First-principles data

formula; symmetry; case; functional; volume per atom [Å^3/atom]
Mg₃ZnTe₄; P-43m; -; DFT (r2SCAN); 32.4
MgLuCu3Ag; R3m; -; PET-OMAD-S (machine-learned potential); 15.8
Be₂SSe; I-42d; P = 15 GPa; PET-OMat-S (machine-learned potential); 13.8
Ru₇Pt; P-6m2; -; GFN1-xTB (tight binding); 14.7